A sheet of alpha-SnO (P4/nmm) (2 layers) was studied in LDA, where its E_vac − E_VBM equals 4.81 eV. Experimentally, SnO (P4/nmm) has an ionisation energy of 4.65 eV (film, p-type, measured in air, photoelectron spectroscopy in air).
A sheet of Hf2SSe3 (C2/m) (2 layers) was studied in optB88-vdW, where its E_vac − E_VBM equals 5.91 eV.
The (110) surface of Ba2AgSb (Fm-3m) (11.8 Å film) was studied in GGA-PBE, where its E_vac − E_VBM equals 2.92 eV.
Within r²SCAN, a two-dimensional structure of GeSb2Se2Te2 (#160) (1 layer) (remark: doubtful) is found to have an E_vac − E_VBM of 5.31 eV.
Ga3AsSb2(010) (#44) (12.7 Å film) was studied in GGA-PBE, where its E_vac − E_VBM equals 4.56 eV.